Computed values

| Crystal | Case | Method | Remark | Result |
|---|---|---|---|---|
| (110)-oriented germanium in which every top surface atom carries one H atom | etch step (*Ge)(*GeH)2GeF + HF(g) → (*GeH)2GeF2 + *GeH (HF breaking the Ge-Ge back bond), in-plane cell area of 1.36 nm² | r2SCAN+rVV10 | - | ZPE correction to Ea (adsorbed state → TS) -0.08 eV; zero-point energy correction to the TS energy with respect to the isolated reactants -0.01 eV; zero-point energy term in the adsorption energy of the pre-reaction complex 0.07 eV; ZPE(product) − ZPE(separated reactants) 0.00 eV |
| amorphous SiO2 with 4.1 OH per nm² | etch step (*O)2Si(OH)2 + HF(g) + HF(g) → (*O)2SiF(OH) + HF(g) + H2O(g) (HF replacing OH, with a second HF as the proton's relay), at a site where one Si atom starts bonded to O at 1.60, O at 1.63, O at 1.64, O at 1.64 Å, 1.45 nm² cell | r2SCAN+rVV10 | one patch of a glass that a learned potential made; one site of one small amorphous model; the surface is metastable, as it has a lower form | ΔZPE of activation from the adsorbed state -0.06 eV; ZPE correction to the transition-state energy (vs. separated reactants) 0.10 eV; zero-point energy correction to the co-adsorption energy of the reactant pair before reaction 0.16 eV; difference in zero-point vibrational energy between the separated products and the separated reactants 0.00 eV |
| clean 2×2 adatom–rest-atom reconstructed Si(111) | etch step CF3I(g) → CF3 (on 1 Si) + I (on 1 Si) (CF3I breaking its C-I bond), cell area 1.54 nm² | r2SCAN+rVV10 | - | ΔZPE of activation from the adsorbed state -0.03 eV; ZPE correction to the transition-state energy (vs. separated reactants) -0.03 eV; zero-point energy change upon adsorption prior to reaction 0 eV; ZPE(product) − ZPE(separated reactants) 0.04 eV |